DFT results

| formula | system | functional | result |
|---|---|---|---|
| gaseous AlMe(acac) | name: (acetylacetonato)(methyl)aluminium | ωB97M-V//ωB97X-D3(BJ) | Al 3p weight in the hole orbital created by vertical ionization 40 %; Al 3s weight in the hole orbital created by vertical ionization 31 %; C 2p weight in the hole orbital created by vertical ionization 12 %; O 2p weight in the hole orbital created by vertical ionization 5 %; fraction of the orbital vacated by vertical ionization not spanned by the occupied free-atom shells 7 %; RMS radius of the orbital vacated by vertical ionization 1.9 angstrom |
| gaseous AlMe(SiH3) | name: methyl(silyl)aluminium | ωB97M-V//ωB97X-D3(BJ) | Al 3p weight in the hole orbital created by vertical ionization 46 %; Al 3s weight in the hole orbital created by vertical ionization 22 %; Si 3p weight in the hole orbital created by vertical ionization 9 %; H 1s weight in the hole orbital created by vertical ionization 7 %; C 2p weight in the hole orbital created by vertical ionization 5 %; fraction of the orbital vacated by vertical ionization not spanned by the occupied free-atom shells 8 % |
| gaseous Al(iPr)Cl | name: chloro(isopropyl)aluminium | ωB97M-V//ωB97X-D3(BJ) | Al 3p weight in the hole orbital created by vertical ionization 32 %; Al 3s weight in the hole orbital created by vertical ionization 30 %; C 2p weight in the hole orbital created by vertical ionization 18 %; Cl 3p weight in the hole orbital created by vertical ionization 8 %; fraction of the orbital vacated by vertical ionization not spanned by the occupied free-atom shells 6 %; RMS radius of the orbital vacated by vertical ionization 2.0 angstrom |
| gaseous Al(NEtMe2) | name: (ethyldimethylamine)aluminium | ωB97M-V//ωB97X-D3(BJ) | Al 3p weight in the hole orbital created by vertical ionization 93 %; fraction of the orbital vacated by vertical ionization not spanned by the occupied free-atom shells 4 %; RMS radius of the orbital vacated by vertical ionization 2.2 angstrom |
| gaseous Al(iBu)2 | name: diisobutylaluminium | ωB97M-V//ωB97X-D3(BJ) | Al 3p weight in the hole orbital created by vertical ionization 44 %; Al 3s weight in the hole orbital created by vertical ionization 24 %; C 2p weight in the hole orbital created by vertical ionization 17 %; H 1s weight in the hole orbital created by vertical ionization 4 %; fraction of the orbital vacated by vertical ionization not spanned by the occupied free-atom shells 6 %; RMS radius of the orbital vacated by vertical ionization 2.0 angstrom |
| gaseous AlMe(NH2) | name: amido(methyl)aluminium | ωB97M-V//ωB97X-D3(BJ) | Al 3p weight in the hole orbital created by vertical ionization 36 %; Al 3s weight in the hole orbital created by vertical ionization 35 %; C 2p weight in the hole orbital created by vertical ionization 10 %; H 1s weight in the hole orbital created by vertical ionization 5 %; fraction of the orbital vacated by vertical ionization not spanned by the occupied free-atom shells 7 %; RMS radius of the orbital vacated by vertical ionization 1.8 angstrom |
| gaseous AlH(NCO) | name: hydrido(isocyanato)aluminium | ωB97M-V//ωB97X-D3(BJ) | Al 3p weight in the hole orbital created by vertical ionization 37 %; Al 3s weight in the hole orbital created by vertical ionization 34 %; H 1s weight in the hole orbital created by vertical ionization 13 %; N 2p weight in the hole orbital created by vertical ionization 4 %; fraction of the orbital vacated by vertical ionization not spanned by the occupied free-atom shells 6 %; RMS radius of the orbital vacated by vertical ionization 1.8 angstrom |